crystal; theory; remark; result
AgNbO3/BiGa0.5Sc0.5O3 on BiGa0.5Sc0.5O3(001); a dielectric-dependent hybrid+SOC; this method failed a lab check: barrier for electrons; band offset CBM(BiGa₀.₅Sc₀.₅O₃) − CBM(AgNbO₃) 1.02 eV
Zn₀.₆₈₇₅Cd₀.₃₁₂₅Se–Zn₀.₅₆₂₅Mg₀.₄₃₇₅S₀.₁₂₅Se₀.₆₈₇₅Te₀.₁₈₇₅ heterointerface (substrate: Zn₀.₈₇₅Cd₀.₁₂₅Se(001)); HSE06+SOC; -; "band offset CBM(Zn₀.₅₆₂₅Mg₀.₄₃₇₅S₀.₁₂₅Se₀.₆₈₇₅Te₀.₁₈₇₅) − CBM(Zn₀.₆₈₇₅Cd₀.₃₁₂₅Se) 0.445 eV; band offset VBM(Zn₀.₆₈₇₅Cd₀.₃₁₂₅Se) − VBM(Zn₀.₅₆₂₅Mg₀.₄₃₇₅S₀.₁₂₅Se₀.₆₈₇₅Te₀.₁₈₇₅) 0.0283 eV; calculated E_g(Zn₀.₆₈₇₅Cd₀.₃₁₂₅Se) 1.90 eV; calculated E_g(Zn₀.₅₆₂₅Mg₀.₄₃₇₅S₀.₁₂₅Se₀.₆₈₇₅Te₀.₁₈₇₅) 2.37 eV"